First-principles data

compound  space group  theory  lowest optical phonon frequency at Γ (imaginary shown as negative) [cm^-1]
Ag₉Zn  Pmmm, no. 47  GGA-PBEsol  25.36
Hf4WMn5  P4/mmm  PET-OMat-S (machine-learned potential)  42.56
FeCoPd₄Pt₁₀  C2/m, no. 12  EAM (force field)  50.74
In₄AlAs₄Sb  Imm2, no. 44  GGA-PBEsol  34.14
La₅Cu₄Al  P4/mmm, no. 123  GGA-PBEsol  32.49
Ir₃Pt₉Al₄  Amm2, no. 38  SevenNet-l3i5 (machine-learned potential)  42.44
TiTa₂NiAl₈  Pmm2, no. 25  PET-OMat-S (machine-learned potential)  73.48
BaHfSe₃  P6₃/mmc, no. 194  PET-OMat-S (machine-learned potential)  -63.66
MgPd₂O₃  C2/m, no. 12  PET-OMat-S (machine-learned potential)  89.29
LaGaB2O6  R-3  SevenNet-0 (machine-learned potential)  109.3
CuO2  R-3m  rev-vdW-DF2  258.3
Al₃PAsSb  P3m1, no. 156  PET-OMat-S (machine-learned potential)  52.43